Simulation summary

H₃O⁺-assisted Si–O bond cleavage by H₃PO₄ in the low-k organosilicate cluster model Si(CH₃)(OH)₂-OSiH₃ in aqueous solution, direct mechanism without adduct formation, not the lowest-energy route found, 3 extra explicit waters, 1 mol L⁻¹ pre-associated etchant; ωB97M-V/SMD//B3LYP-D4 (remark: this method missed its lab check); overall free-energy barrier ΔG‡ (25 °C, largest climb from the reactants or any earlier minimum) 83.7 kJ mol⁻¹
zinc telluride (ZnTe), substitutional P impurity at the Te site, defect charge -1, local symmetry Td; HSE06 at r2SCAN's lattice; mean bond length d_P–Zn from the defect P to its 4 nearest Zn atoms (64-atom host supercell, 1×1×1 k-mesh) 2.331 angstrom
β-Si3N4(0001) with 6.0 NH2 and 6.0 NH per nm², reaction N-Si(SiCl3)Cl2* + N2H4 → N-Si(SiCl3)Cl(NHNH2)* + HCl (co-reactant's ligand exchange; following N-H* + Si2Cl6 → N-Si(SiCl3)Cl2* + HCl; the grafted Si is bonded to one NH of the surface; SiCl3 = trichlorosilyl), 1.50 nm² cell; ωB97M-V//r2SCAN+rVV10 with a CCSD(T) cluster correction (remark: r2SCAN+rVV10 missed its lab check on barriers; a higher saddle may lie on the way); activation energy from the adsorbed state 0.85 eV; ΔE‡ measured from the infinitely separated reactants 0.13 eV; E_b,rev referenced to the adsorbed products 0.70 eV; energetic span δE, max(E_j − E_i) with state j after state i, desorption included 1.03 eV
reaction Al(hfac)Cl2* → AlCl2* + hfac* on Al/Cu-terminated θ-CuAl2(101), hfac: hexafluoroacetylacetonate; harmonic transition-state theory on RPBE//rev-vdW-DF2 (remark: the surface itself rearranges; DFT didn't follow the whole path); log10 of the reverse reaction rate per site in s⁻¹ at unit coverages and 300 °C 10.0
α-AlF₃(11-20), reaction Al(HCOO)* + 2 F* → Al vacancy + AlF2(HCOO)(g) at a top Al atom (originally bonded to 5 F), 1.39 nm² supercell; r2SCAN+rVV10 (remark: not checked against measurements); energy to desorb the etch product 4.83 eV
ferroelectric Pca2_1 ZrO₂(111) film sandwiched between Ru(0001) electrodes under short-circuit conditions, 6 cation planes thick, hcp Ru strained to fit the film, abrupt single-domain model, polarization counted from cubic fluorite, with 1/2 O added and 1/2 H added for each outermost cation at its top interface, polarized toward the top interface; r2SCAN+rVV10 (remark: not checked against measurements); normal component of the electric field within the film (negative if directed against the polarisation) 4.1 MV/cm
reaction Ru(C6H6)(chd)* → Ru(C6H6)* + chd* on Ru(10-15) precovered with 5.9 O per nm², 1.69 nm² cell, chd: 1,3-cyclohexadiene; harmonic transition-state theory on optB88-vdW//rev-vdW-DF2 (remark: the same calculation in rev-vdW-DF2 missed its lab check on clean surfaces' barriers; the layer rearranges into a higher form than its reference, and a lower one may exist; an adsorbate's ring lies on the surface, and has nearly left its metal; the barrier may be far too high, as the path may not begin at the reactant's lowest pose; the search may have missed a lower arrangement of the layer; no saddle was found on the path; may be too fast, as any rise to the separated fragments isn't counted); log10(k_f/s⁻¹) at 200 °C 8.8; log10(k_f/s⁻¹) at 300 °C 9.9; log10(k_f/s⁻¹) at 400 °C 10.8
gas-phase conversion of Ga(CH₃)₂(NH₂) to Ga(CH₃)(NH₂)₂ via protonolysis by NH₃ with release of CH₄; PW6B95-D3(BJ)//ωB97X-D3(BJ) (remark: the same calculation in ωB97M-V missed its lab check on activation energies); activation enthalpy at 298 K relative to the separated reactants on the singlet surface 92.9 kJ mol⁻¹